{"formula": "the reaction SiHN(CH3)2* → SiN(CH3)2* + H* on Mo(111)", "xc": "rev-vdW-DF2", "remark": "not checked against measurements", "energy of reaction with all species adsorbed separately [eV]": -0.25}
{"formula": "the reaction CCOH* → CCO* + H* on Ru(0001)", "xc": "RPBE//rev-vdW-DF2", "remark": "not checked against measurements", "energy of reaction with all species adsorbed separately [eV]": -0.77}